1. TlI3 [Pnma], temperature: 300: Boltzmann equation in PET-MAD, on a structure that the potential relaxed and DFT didn't phonon ⟨Γ/ω⟩ at room temperature (MLIP, BTE) 21.79 %